* monoclinic RuBiTe in P2₁/c, No. 14, n-type carriers: r²SCAN with spin–orbit coupling (remark: The undoped crystal's own electrons and holes change the coefficient by 10 μV/K or more up to 10¹⁹ per cm³ at 600 K and up to 10²⁰ at 900 K, and the second set's often at heavier doping and lower temperature too. Those values hang on the gap, and on giving electrons and holes the same relaxation time. r2SCAN usually makes a gap too narrow. HSE06 gives these bands a gap of 0.76 eV) thermoelectric power (TEP) at 600 K with doping of 1e+18 per cubic centimetre -171 μV K⁻¹, thermoelectric power (TEP) at 600 K with doping of 1e+19 per cubic centimetre -390 μV K⁻¹, thermoelectric power (TEP) at 600 K with doping of 1e+20 per cubic centimetre -238 μV K⁻¹, thermoelectric power (TEP) at 600 K with doping of 1e+21 per cubic centimetre -106 μV K⁻¹